Computed values

* Ga₃AlLi₄O₈ [P1], -1.2% biaxial strain in the (001) plane: r2SCAN largest Al–ligand distance in the first coordination shell 1.770 angstrom, strain along the (001) plane normal 1.051 %
* SnCo [Pm3̄m]: r2SCAN C12 96.67 GPa, C44 3.70 GPa, maximum local spin moment 1.093 μ_B, νH 0.445, longitudinal wave speed cL in a polycrystal 4.034 km s⁻¹, isotropic aggregate VS 1.275 km s⁻¹